* MgZr3 (P-6m2): EAM (force field) bulk modulus B$_{0}$ 92 GPa
* Cd$_{2}$HgSnS$_{4}$ (Pmm2, orthorhombic), constrained to the Cd$_{2}$HgZnS$_{4}$ lattice: HSE06 minimum optical phonon frequency ω$_{min}$ at the Γ point (imaginary modes negative) -68.91 cm^-1
* AlGaSe5 (I-4): DD-PBE0 computed min. direct gap 2.348 eV
* L12 PtPd3 (Pm-3m), -2% biaxial strain in the (001) plane: SCAN (remark: doubtful) Fermi velocity averaged over the Fermi surface 2.725 10⁵ m/s